DFT (r2SCAN) predicts that YSc2InN4 (#119) (under biaxial strain of +1.5% in the (001) plane, other dimensions fixed) has a lowest zone-center optical phonon frequency (negative if imaginary) of 108.2 1/cm.
DFT (LDA) predicts that germanium carbide (#194) has a lowest zone-center optical phonon frequency (negative if imaginary) of 27.02 1/cm.